Simulation summary

A Ga atom (bonded to 4 O; to 5 O without the defect; 1.85 Å from the defect) at an O vacancy (charge 0; the missing O was bonded to 1 In and 2 Ga; nearest metals Ga at 1.6 Å, Ga at 1.8 Å, In at 2.2 Å, Ga at 3.2 Å and Ga at 3.5 Å) in amorphous In-Ga oxide (In:Ga = 1:2) was studied in r²SCAN (remark: not checked against measurements; a learned potential made the glass; with the core hole its sign may differ), where its initial-state Ga 1s core-level binding energy shift relative to the Ga average in the defect-free film equals 0.57 eV and its Ga 1s binding energy shift without final-state effects, relative to the same atom in the absence of the defect equals 0.23 eV.
Ag at the Σ11 (113)[11̄0] symmetric tilt grain boundary of fcc Cu (one segregated atom for every 0.85 nm² of boundary) was studied in RPBE (remark: only its sign in r2SCAN was checked against measurements), where its Rice-Wang change in cleavage work per impurity atom (negative when embrittling), impurity at its minimum-energy site on either cleaved surface equals -0.46 eV.
Within PBEsol ΔSCF on r²SCAN+rVV10 geometries, a surface Ru atom (bonded to 9 Ru, and to 2 O of the adsorbate; 0.1 Å above the adsorbate-free surface's top heavy atom) beside the adsorbed product of the step RuO4 → RuO3* + O* on bare Ru(0001) (coverage 0.99 per nm²) (remark: its lab check passed, but had no case like this; the product may have lower forms) is found to have a Ru 3d5/2 binding energy (referenced to the Fermi level, calibrated to one measured line) of 280.02 eV and a ruthenium 3d5/2 core-electron binding energy shift (ΔCEBE) from the same level in the substrate of 0.02 eV.
the reaction Ni(tmeda)Cl2* + SiH3* → Ni(tmeda)Cl* + SiH3Cl* on Si-terminated NiSi2(111) (tmeda: tetramethylethylenediamine) was studied in RPBE//rev-vdW-DF2 (remark: this method puts whole depositions too far uphill), where its Δ_rE for separately adsorbed species equals -0.65 eV.
Within r²SCAN+rVV10, the reaction HfCl4 → HfCl3* + Cl* (dissociative adsorption) on clean α-Al₂O₃(0001) surface (1.37 nm² surface cell) (remark: this method missed its lab check on barriers) is found to have an activation barrier relative to the adsorbed state of 0.34 eV, an E_TS relative to separated reactants of -4.03 eV and a reverse reaction barrier of 0.10 eV.
Within CCSD(T)//ωB97X-D3(BJ), the gas-phase dissociative ionization e⁻ + Hf(O)H → HfO⁺ + H + 2 e⁻ (remark: not checked against measurements) is found to have a 0 K thermochemical threshold energy of 9.95 eV.
The reaction [C4H11O3P]* + Mo(PhEt)2 → [C4H11O3P]Mo(PhEt)* + PhEt (Mo(PhEt)2 = bis(ethylbenzene)molybdenum) at a full inhibitor layer of butylphosphonic acid (bound by BuPO3H2 → PC4H10O3* + ½ H2; 5.4 per nm²) on bare (110) face of tungsten (1.48 nm² supercell) was studied in optB88-vdW//r²SCAN+rVV10 (remark: not checked against measurements; from a constrained structure, not a true saddle), where its E_TS relative to the separated reactants equals 6.04 eV and its activation energy from the adsorbed state equals 6.94 eV.
Within PBEsol, Sr₅Ti₄O₁₃ in the Ruddlesden-Popper structure ((001) film at +1% biaxial strain, space group Cmc21, the ideal Ruddlesden-Popper cell's axes a ≤ b) (remark: the same calculation in r2SCAN+rVV10 missed its lab check; functionals disagree on how polar it is; the cell is polar, so this may be a frozen ferroelectric's response; its symmetry isn't settled; r2SCAN+rVV10 missed a lab check of how strain shifts anatase's soft mode) is found to have an ω_soft (E ∥ a) of 42 1/cm, a soft TO mode frequency for E ∥ b of 42 1/cm, a frequency of the soft mode polarized along c of 165 1/cm, a relative weight of the soft mode in the phonon part of the permittivity (E ∥ a) of 0.14, a fractional soft-mode contribution to ε_ion along b of 0.14 and a fractional soft-mode contribution to ε_ion along c of 0.23.
the gas-phase dissociative electron attachment e⁻ + ScF2 → ScF + F⁻ was studied in B2GP-PLYP-D3(BJ)//ωB97X-D3(BJ) (remark: not checked against measurements), where its 0 K thermochemical threshold energy equals 3.15 eV.
An In atom (neighbours O at 2.05, 2.08, 2.13, 2.20 and 2.26 Å; nearest metal Zn at 3.10 Å; 2.15 Å from the defect) at an O vacancy (charge +2; the missing O was bonded to 2 In, 1 Ga and 1 Zn; nearest metals Ga at 2.0 Å, Zn at 2.0 Å, In at 2.2 Å, In at 2.7 Å and In at 2.8 Å) in amorphous InGaZnO4 of low density (5.53 g/cm³) was studied in HSE06 on r²SCAN geometries (remark: such values missed their lab check, which had only other elements; a learned potential made the glass), where its ¹¹⁵In NMR quadrupolar coupling parameter C_Q equals 290 MHz and its EFG tensor asymmetry equals 0.78.
the reaction Zr(cyclo[CCHCHCHCH])(N(CH3)2)3* → Zr(N(CH3)2)3* + cyclo[CCHCHCHCH]* on Si-terminated ZrSi2(021) (axes c < a < b) was studied in r²SCAN+rVV10//rev-vdW-DF2 (remark: this method puts whole depositions too far uphill), where its Δ_rE for separately adsorbed species equals 0.06 eV.
A Ni-for-Sc substitution (NiSc) in Al₃Sc (Pm3̄m, no. 221) was studied in RPBE on r²SCAN geometries (remark: not checked against measurements), where its Ni impurity formation energy, referenced to bulk Ni and bulk Sc equals 1.67 eV.
Within HSE06 on r²SCAN geometries, potassium interstitial in amorphous Si₄O₅N₂ (Fermi level in the centre of the gap) (remark: not checked against measurements; a learned potential made the glass) is found to have a thermodynamically stable charge state of 1 e.
Within rev-vdW-DF2, CH₃NCCH₂* decomposition to CH₃NC* + CH₂* on an Si-terminated MnP-type RhSi(011) slab with axes labelled so that b < a < c (remark: this method missed its lab check) is found to have an activation barrier relative to the adsorbed reactant of 1.29 eV and a saddle-point energy with respect to the gaseous reactant of -0.97 eV.
the gas-phase dissociative electron attachment e⁻ + (CH2SiH2)3 → C3H11Si3⁻ (SMILES [CH]1[SiH2]C[SiH2]C[SiH2]1) + H (parent molecule: 1,3,5-trisilacyclohexane) was studied in r²SCAN-D4//ωB97X-D3(BJ) (remark: not checked against measurements), where its 0 K thermochemical threshold energy equals 2.25 eV.
Within scalar-relativistic r²SCAN, a neutral Zn atom interacting with a neutral Bi atom in vacuum (lowest electronic state found, unrestricted calculation) is found to have a number of excess majority-spin electrons at a distance of 1.5 Å of 1, a number of excess majority-spin electrons at a distance of 1.6 Å of 1, a number of excess majority-spin electrons at a distance of 1.8 Å of 1, a number of excess majority-spin electrons at a distance of 2 Å of 1, a number of excess majority-spin electrons at a distance of 2.2 Å of 1 and a number of excess majority-spin electrons at a distance of 2.4 Å of 3.
a neutral Zn atom interacting with a neutral Lu atom in vacuum (zero of energy at infinitely separated atoms, lowest electronic state obtained) was studied in scalar-relativistic ωB97M-V (remark: not checked against measurements), where its V(r = 1.4 Å) equals 27.77 eV, its V(r = 1.5 Å) equals 18.93 eV, its V(r = 1.6 Å) equals 13.16 eV, its V(r = 1.8 Å) equals 6.657 eV, its V(r = 2 Å) equals 3.347 eV and its V(r = 2.2 Å) equals 1.440 eV.
Within LAK on r²SCAN geometries, an O atom (bonded to 2 In and 2 Zn; 2.48 Å from the defect) at interstitial H (charge -1; as a hydroxyl; nearest metals Zn at 2.4 Å, Zn at 2.5 Å, In at 2.5 Å, In at 2.6 Å and In at 2.7 Å) in amorphous In-Zn oxide (In:Zn = 1:1) (remark: such values missed their lab check; a learned potential made the glass; it may ionize in a larger cell; metals trap two of the electrons, and in HSE06 such forms are almost never as stable as charge +1; includes a lasting rearrangement of the glass) is found to have a ¹⁷O QCC (C_Q) of 1.89 MHz.
An O self-interstitial (Oᵢ) in α-quartz SiO₂ (total magnetic moment 1 μB for q = -1 and 0 μB for q = -2, metastable configuration at q = -1) was studied in HISS, where its total mass-weighted distortion ΔQ (-1/-2) equals 4.13 amu^½ Å and its maximum displacement of any atom between the q = -1 and q = -2 geometries equals 0.33 Å.
A C atom (bonded to 3 H and Al) of intact adsorbed AlMe2Cl on bare, unpassivated (001) surface of the C54 polymorph of TiSi₂ (adsorbate coverage of 0.64 per nm²) was studied in RPBE ΔSCF on r²SCAN+rVV10 geometries (remark: its lab check passed, but had no case like this; the thin slab distorts; the surface is metastable, as it has a lower form; at best metastable, as a reacted form is lower), where its C 1s binding energy (referenced to the Fermi level, calibrated to one measured line) equals 283.82 eV.
H₂(ads) → 2 H(ads) on Mo(110) with 7.1 preadsorbed F atoms per nm² (surface cell area 1.12 nm²) was studied in rev-vdW-DF2 (remark: not checked against measurements; the layer rearranges into a higher form than its reference, and a lower one may exist), where its Δ_rE for separately adsorbed species equals -0.79 eV.
Within r²SCAN-D4/SMD//B3LYP-D4, the aqueous cleavage of the Si-O bond of Si(OSi(OH)3)(OH)2-OSi(OH)3 (a cluster model of SiO2) by water (extra explicit H2O: 3, medium: pure water, mechanism: associative) (remark: this method missed its lab check; the change with temperature is unreliable) is found to have a log10 of the Eyring rate constant per bond (s⁻¹) in pure water at 80 °C of 1.0 and a log10 of the Eyring rate constant per bond (s⁻¹) in pure water at 160 °C of 1.6.
Within r²SCAN, the Mg primary knock-on atom (PKA) in MgO (Fm3̄m, no. 225) (184-atom simulation box at 0 K, one trajectory at recoil energy 81 eV, 6 bonded O neighbours, knock-on along [-1 -0.15 0.14] at 12° to the direction towards one of them, O atom 2.0 Å forward along the recoil axis and 0.4 Å off it) (remark: not checked against measurements) is found to have a stored energy of the relaxed damage of 9.40 eV.
Within r²SCAN ΔSCF, interstitial Ru in 4H-SiC (P63mc) (4H polytype, charge +2, atom: C with 4 Si at 1.90 to 2.00 Å and 1 Ru at 2.22 Å, 2.2 Å from the defect) (remark: such values missed their lab check) is found to have a ΔE_B(C 1s) relative to the same site in the perfect lattice of 1.51 eV, a C 1s BE shift referenced to the mean over C sites in the pristine host of 1.54 eV, an initial-state C 1s binding-energy shift with respect to the corresponding site in the pristine crystal of 1.75 eV and a final-state term of the C 1s CLS (referenced to the equivalent site in the defect-free bulk) of -0.24 eV.
Within rev-vdW-DF2, the reaction Ir(C2H4)2Cp(g) + 41/4 O2(g) → Ir(s) + 9 CO2(g) + 4 H2(g) + 5/2 H2O(g) (remark: this method missed its lab check, putting depositions too far uphill) is found to have a ΔE_elec of reaction of -42.66 eV, a reaction free energy at 200 °C with each gas at 1 bar of -45.27 eV, a reaction free energy at 300 °C with each gas at 1 bar of -45.73 eV and a reaction free energy at 400 °C with each gas at 1 bar of -46.21 eV.
a polar o-phase (Pca21) HfO₂ (111) film with 8 layers of metal ions and vacuum on both sides (polarization along c, H₂O adsorbed on both sides, 4 per side per 45 Å² surface cell) was studied in r²SCAN+rVV10 (remark: not checked against measurements), where its mean bond length in cation plane 1 from the P+ surface equals 2.117 Å, its mean bond length in cation plane 2 from the P+ surface equals 2.122 Å, its mean bond length in cation plane 3 from the P+ surface equals 2.122 Å, its mean bond length in cation plane 4 from the P+ surface equals 2.122 Å, its mean bond length in cation plane 5 from the P+ surface equals 2.122 Å and its mean bond length in cation plane 6 from the P+ surface equals 2.122 Å.
An O atom (bonded to 4 In at 2.07 to 2.41 Å) in a-In–Ga–Zn–O with cation ratio In:Ga:Zn = 10:1:1 (pristine, quenched model 4) was studied in r²SCAN with semicore states (remark: such values missed their lab check; a learned potential made the glass), where its ¹⁷O QCC (C_Q) equals -1.52 MHz.
Within r²SCAN+rVV10, isolated hydrogen adatom on an unsupported 2H-WTe₂ monolayer (remark: the same atoms are lower as another defect; not checked against measurements) is found to have a binding energy of the free neutral atom to the sheet (positive if bound) of 0.62 eV.
The etch step F2(g) → F (on a further Si) + F (on its neighbour Si), with the surface's Si-Si and Ge-Si parted (the first reaction of F2 near the Ge-Si back bond of (*Si)2(*SiH)GeH) on (100)-(2×1) Si₀.₅Ge₀.₅ with one H on each dimer atom (initial first coordination shell of one Si: Si at 2.36, 2.36, 2.39 Å and Ge at 2.41 Å, in-plane cell area 1.22 nm²) was studied in r²SCAN+rVV10 (remark: one random arrangement of the alloy), where its zero-point vibrational energy correction to the reaction energy, separated reactants to product equals 0.04 eV.
the gas-phase reaction Cr(acac)3 + NH3 → Cr(NH2)(acac)2 + Hacac (acac: acetylacetonato) was studied in transition-state theory on r²SCAN-D4//PBE0-D3(BJ) (remark: not checked against measurements; the saddle lies below the separated products; the barrier from the reactants' complex may be much higher), where its log10 of the pseudo-first-order rate constant in s⁻¹ at 100 Pa of co-reactant and 200 °C equals -11.9, its log10 of the pseudo-first-order rate constant in s⁻¹ at 100 Pa of co-reactant and 300 °C equals -9.3 and its log10 of the pseudo-first-order rate constant in s⁻¹ at 100 Pa of co-reactant and 400 °C equals -7.4.
Within ωB97M-V/SMD//B3LYP-D4, the breaking of the Ge-O bond in a cluster model of GeO₂, Ge(OH)₃-OGeH₃, by aqueous H₂O₂ along a pathway that preserves the latter's O-O bond (with 3 extra explicit water molecules and 1 M etchant, via an associative route) (remark: this method missed its lab check; the vibrations don't confirm a saddle) is found to have an electronic energy of TS1 (Ge–O bond formation) relative to the isolated reactants of -17.8 kJ mol⁻¹.
the gas-phase dissociation Ti(C5Me5)(OMe) → Ti(C5Me5) + OCH3 was studied in PBE0-D3(BJ)//ωB97X-D3(BJ) (remark: not checked against measurements; a ground state's spin is unsure), where its D_0 equals 4.82 eV.